Simulation summary

Crystal & Symmetry & Case & experimental value & Method & c-axis lattice thermal conductivity at 300 K (BTE, PBEsol) [W/(m·K)] \\
\hline
rock-salt PbTe & - & temperature: 300 & thermal conductivity = 0.024 W/(cm K) (273 K) & DFT (PBEsol) & 2.43 \\
beta-VO(PO$_{4}$) & Pnma, #62 & temperature: 300 & - & DFT (PBEsol) & 1.45 \\